PBEsol predicts that the (11-20) surface plane of intermetallic In2CuAu3Sn3 [P3m1, #156] (t_film = 6.9 Å) has a surface energy of 0.66 J/m2.
HSE06 predicts that the (311) surface of ThS2 [Fm-3m] (11.9 Å film) has a surface energy of 0.96 J/m2.
r²SCAN predicts that intermetallic Zn15In [P-6m2, #187] has a lattice constant a of 5.238 Å and a lattice constant c of 10.37 Å.
AM05 predicts that the (11-20) surface plane of MgTi2C (magnesium titanium carbide) [R-3m, #166] (t_film = 7.7 Å) (remark: doubtful: it includes the strain energy of another functional's geometry) has a surface energy of 2.38 J/m2.